At the r2SCAN + Boltzmann transport with a constant mean free path level, Li4La3Ge4 [Immm] (r2SCAN structure, axes a < b < c) (remark: not checked against measurements) shows an orbital magnetoresistance with the field perpendicular to the current (three-axis average, field × mean free path = 100 T nm) of 2.9 %, an orbital magnetoresistance with the field perpendicular to the current (three-axis average, field × mean free path = 1000 T nm) of 60 %, an orbital LMR at B × MFP = 100 T nm (mean of three axes) of 1.1 % and an orbital LMR at B × MFP = 1000 T nm (mean of three axes) of 17 %.
According to r2SCAN + Boltzmann transport with a constant mean free path, carrollite (CuCo2S4) (r2SCAN structure) (remark: not checked against measurements) has an orbital magnetoresistance with the field perpendicular to the current (three-axis average, field × mean free path = 100 T nm) of 0.59 %, an orbital magnetoresistance with the field perpendicular to the current (three-axis average, field × mean free path = 1000 T nm) of 17 %, an orbital LMR at B × MFP = 100 T nm (mean of three axes) of 0.32 % and an orbital LMR at B × MFP = 1000 T nm (mean of three axes) of 6.4 %.
At the HSE06 + Boltzmann transport with a constant mean free path level, ZrNiSi [Pnma] (r2SCAN structure, axes b < a < c) (remark: not checked against measurements) shows an orbital magnetoresistance with the field perpendicular to the current (three-axis average, field × mean free path = 100 T nm) of 3.6 %, an orbital magnetoresistance with the field perpendicular to the current (three-axis average, field × mean free path = 1000 T nm) of 140 %, an orbital LMR at B × MFP = 100 T nm (mean of three axes) of 1.2 % and an orbital LMR at B × MFP = 1000 T nm (mean of three axes) of 14 %.
At the HSE06 + Boltzmann transport with a constant mean free path level, TlCu6S4 [I4/mmm] (r2SCAN structure) (remark: not checked against measurements) shows an orbital magnetoresistance with the field perpendicular to the current (three-axis average, field × mean free path = 100 T nm) of 2.8 %, an orbital magnetoresistance with the field perpendicular to the current (three-axis average, field × mean free path = 1000 T nm) of 90 %, an orbital LMR at B × MFP = 100 T nm (mean of three axes) of 0.77 % and an orbital LMR at B × MFP = 1000 T nm (mean of three axes) of 24 %.
According to r2SCAN+SOC + Boltzmann transport with a constant mean free path, TaCoSi [Pnma] (r2SCAN structure, axes b < a < c) (remark: not checked against measurements) has an orbital magnetoresistance with the field perpendicular to the current (three-axis average, field × mean free path = 100 T nm) of 2.5 %, an orbital magnetoresistance with the field perpendicular to the current (three-axis average, field × mean free path = 1000 T nm) of 82 %, an orbital LMR at B × MFP = 100 T nm (mean of three axes) of 0.81 % and an orbital LMR at B × MFP = 1000 T nm (mean of three axes) of 16 %.
According to PBEsol + Boltzmann transport with a constant mean free path, SrPd4B [Pnma] (r2SCAN structure, axes b < a < c) (remark: not checked against measurements) has an orbital magnetoresistance with the field perpendicular to the current (three-axis average, field × mean free path = 100 T nm) of 3.5 %, an orbital magnetoresistance with the field perpendicular to the current (three-axis average, field × mean free path = 1000 T nm) of 95 %, an orbital LMR at B × MFP = 100 T nm (mean of three axes) of 2.0 % and an orbital LMR at B × MFP = 1000 T nm (mean of three axes) of 41 %.
According to LAK + Boltzmann transport with a constant mean free path, Li2AgIn [F-43m] (r2SCAN structure) (remark: not checked against measurements) has an orbital magnetoresistance with the field perpendicular to the current (three-axis average, field × mean free path = 100 T nm) of 0.49 %, an orbital magnetoresistance with the field perpendicular to the current (three-axis average, field × mean free path = 1000 T nm) of 18 %, an orbital LMR at B × MFP = 100 T nm (mean of three axes) of 0.28 % and an orbital LMR at B × MFP = 1000 T nm (mean of three axes) of 9.3 %.
At the LAK + Boltzmann transport with a constant mean free path level, CaPt2 [P63/mmc] (r2SCAN structure) (remark: not checked against measurements) shows an orbital magnetoresistance with the field perpendicular to the current (three-axis average, field × mean free path = 100 T nm) of 2.5 %, an orbital magnetoresistance with the field perpendicular to the current (three-axis average, field × mean free path = 1000 T nm) of 74 %, an orbital LMR at B × MFP = 100 T nm (mean of three axes) of 1.2 % and an orbital LMR at B × MFP = 1000 T nm (mean of three axes) of 16 %.
At the PBEsol + Boltzmann transport with a constant mean free path level, Sr2Pd2Al [Fdd2] (r2SCAN structure, axes c < a < b) (remark: not checked against measurements) shows an orbital magnetoresistance with the field perpendicular to the current (three-axis average, field × mean free path = 100 T nm) of 3.3 %, an orbital magnetoresistance with the field perpendicular to the current (three-axis average, field × mean free path = 1000 T nm) of 76 %, an orbital LMR at B × MFP = 100 T nm (mean of three axes) of 1.2 % and an orbital LMR at B × MFP = 1000 T nm (mean of three axes) of 18 %.
At the r2SCAN + Boltzmann transport with a constant mean free path level, HfBe2 [P6/mmm] (r2SCAN structure) (remark: not checked against measurements; the lattice has imaginary phonons at 295 K in one or more functionals) shows an orbital magnetoresistance with the field perpendicular to the current (three-axis average, field × mean free path = 100 T nm) of 0.26 %, an orbital magnetoresistance with the field perpendicular to the current (three-axis average, field × mean free path = 1000 T nm) of 11 %, an orbital LMR at B × MFP = 100 T nm (mean of three axes) of 0.11 % and an orbital LMR at B × MFP = 1000 T nm (mean of three axes) of 3.8 %.
At the LAK + Boltzmann transport with a constant mean free path level, IrIn3 [P42/mnm] (r2SCAN structure) (remark: not checked against measurements) shows an orbital magnetoresistance with the field perpendicular to the current (three-axis average, field × mean free path = 100 T nm) of 3.2 %, an orbital magnetoresistance with the field perpendicular to the current (three-axis average, field × mean free path = 1000 T nm) of 110 %, an orbital LMR at B × MFP = 100 T nm (mean of three axes) of 2.2 % and an orbital LMR at B × MFP = 1000 T nm (mean of three axes) of 44 %.
According to PBEsol + Boltzmann transport with a constant mean free path, HfRe2 [P63/mmc] (r2SCAN structure) (remark: not checked against measurements) has an orbital magnetoresistance with the field perpendicular to the current (three-axis average, field × mean free path = 100 T nm) of 0.97 %, an orbital magnetoresistance with the field perpendicular to the current (three-axis average, field × mean free path = 1000 T nm) of 32 %, an orbital LMR at B × MFP = 100 T nm (mean of three axes) of 0.30 % and an orbital LMR at B × MFP = 1000 T nm (mean of three axes) of 6.3 %.
At the r2SCAN + Boltzmann transport with a constant mean free path level, CsHg [P-1] (r2SCAN structure, axes a < b < c) (remark: not checked against measurements) shows an orbital magnetoresistance with the field perpendicular to the current (three-axis average, field × mean free path = 100 T nm) of 2.7 %, an orbital magnetoresistance with the field perpendicular to the current (three-axis average, field × mean free path = 1000 T nm) of 59 %, an orbital LMR at B × MFP = 100 T nm (mean of three axes) of 1.6 % and an orbital LMR at B × MFP = 1000 T nm (mean of three axes) of 29 %.
According to PBEsol + Boltzmann transport with a constant mean free path, CaCu2P2 [I4/mmm] (r2SCAN structure) (remark: not checked against measurements) has an orbital magnetoresistance with the field perpendicular to the current (three-axis average, field × mean free path = 100 T nm) of 1.7 %, an orbital magnetoresistance with the field perpendicular to the current (three-axis average, field × mean free path = 1000 T nm) of 48 %, an orbital LMR at B × MFP = 100 T nm (mean of three axes) of 0.73 % and an orbital LMR at B × MFP = 1000 T nm (mean of three axes) of 11 %.
According to r2SCAN + Boltzmann transport with a constant mean free path, HfNiGa [P-62m] (r2SCAN structure) (remark: not checked against measurements) has an orbital magnetoresistance with the field perpendicular to the current (three-axis average, field × mean free path = 100 T nm) of 0.92 %, an orbital magnetoresistance with the field perpendicular to the current (three-axis average, field × mean free path = 1000 T nm) of 44 %, an orbital LMR at B × MFP = 100 T nm (mean of three axes) of 0.46 % and an orbital LMR at B × MFP = 1000 T nm (mean of three axes) of 22 %.
At the r2SCAN+SOC + Boltzmann transport with a constant mean free path level, rock-salt HfN [Fm-3m] (r2SCAN structure) (remark: not checked against measurements) shows an orbital magnetoresistance with the field perpendicular to the current (three-axis average, field × mean free path = 100 T nm) of 0.36 %, an orbital magnetoresistance with the field perpendicular to the current (three-axis average, field × mean free path = 1000 T nm) of 7.8 %, an orbital LMR at B × MFP = 100 T nm (mean of three axes) of 0.13 % and an orbital LMR at B × MFP = 1000 T nm (mean of three axes) of 1.7 %.
According to r2SCAN + Boltzmann transport with a constant mean free path, MnP-type RhSb (r2SCAN structure, axes b < a < c) (remark: not checked against measurements) has an orbital magnetoresistance with the field perpendicular to the current (three-axis average, field × mean free path = 100 T nm) of 1.3 %, an orbital magnetoresistance with the field perpendicular to the current (three-axis average, field × mean free path = 1000 T nm) of 39 %, an orbital LMR at B × MFP = 100 T nm (mean of three axes) of 0.58 % and an orbital LMR at B × MFP = 1000 T nm (mean of three axes) of 11 %.
At the r2SCAN + Boltzmann transport with a constant mean free path level, hexagonal HfRuP (r2SCAN structure) (remark: not checked against measurements) shows an orbital magnetoresistance with the field perpendicular to the current (three-axis average, field × mean free path = 100 T nm) of 2.5 %, an orbital magnetoresistance with the field perpendicular to the current (three-axis average, field × mean free path = 1000 T nm) of 58 %, an orbital LMR at B × MFP = 100 T nm (mean of three axes) of 1.2 % and an orbital LMR at B × MFP = 1000 T nm (mean of three axes) of 25 %.
At the LAK + Boltzmann transport with a constant mean free path level, Li3Tl [Fm-3m] (r2SCAN structure) (remark: not checked against measurements) shows an orbital magnetoresistance with the field perpendicular to the current (three-axis average, field × mean free path = 100 T nm) of 0.46 %, an orbital magnetoresistance with the field perpendicular to the current (three-axis average, field × mean free path = 1000 T nm) of 19 %, an orbital LMR at B × MFP = 100 T nm (mean of three axes) of 0.30 % and an orbital LMR at B × MFP = 1000 T nm (mean of three axes) of 9.8 %.
At the PBEsol + Boltzmann transport with a constant mean free path level, BaSn [Cmcm] (r2SCAN structure, axes c < a < b) (remark: not checked against measurements) shows an orbital magnetoresistance with the field perpendicular to the current (three-axis average, field × mean free path = 100 T nm) of 1.8 %, an orbital magnetoresistance with the field perpendicular to the current (three-axis average, field × mean free path = 1000 T nm) of 84 %, an orbital LMR at B × MFP = 100 T nm (mean of three axes) of 0.28 % and an orbital LMR at B × MFP = 1000 T nm (mean of three axes) of 6.0 %.
At the r2SCAN+SOC + Boltzmann transport with a constant mean free path level, fluorite-type NbH2 [Fm-3m] (r2SCAN structure) (remark: not checked against measurements) shows an orbital magnetoresistance with the field perpendicular to the current (three-axis average, field × mean free path = 100 T nm) of 0.40 %, an orbital magnetoresistance with the field perpendicular to the current (three-axis average, field × mean free path = 1000 T nm) of 14 %, an orbital LMR at B × MFP = 100 T nm (mean of three axes) of 0.10 % and an orbital LMR at B × MFP = 1000 T nm (mean of three axes) of 3.6 %.
According to HSE06 + Boltzmann transport with a constant mean free path, CaRhSn2 [Cmcm] (r2SCAN structure, axes a < c < b) (remark: not checked against measurements) has an orbital magnetoresistance with the field perpendicular to the current (three-axis average, field × mean free path = 100 T nm) of 2.1 %, an orbital magnetoresistance with the field perpendicular to the current (three-axis average, field × mean free path = 1000 T nm) of 37 %, an orbital LMR at B × MFP = 100 T nm (mean of three axes) of 0.71 % and an orbital LMR at B × MFP = 1000 T nm (mean of three axes) of 12 %.
At the r2SCAN + Boltzmann transport with a constant mean free path level, SrNi2P4 [Fddd] (r2SCAN structure, axes a < b < c) (remark: not checked against measurements) shows an orbital magnetoresistance with the field perpendicular to the current (three-axis average, field × mean free path = 100 T nm) of 2.1 %, an orbital magnetoresistance with the field perpendicular to the current (three-axis average, field × mean free path = 1000 T nm) of 57 %, an orbital LMR at B × MFP = 100 T nm (mean of three axes) of 0.70 % and an orbital LMR at B × MFP = 1000 T nm (mean of three axes) of 17 %.
At the HSE06 + Boltzmann transport with a constant mean free path level, YRuGa3 [Pm-3m] (r2SCAN structure) (remark: not checked against measurements) shows an orbital magnetoresistance with the field perpendicular to the current (three-axis average, field × mean free path = 100 T nm) of 2.3 %, an orbital magnetoresistance with the field perpendicular to the current (three-axis average, field × mean free path = 1000 T nm) of 45 %, an orbital LMR at B × MFP = 100 T nm (mean of three axes) of 0.87 % and an orbital LMR at B × MFP = 1000 T nm (mean of three axes) of 12 %.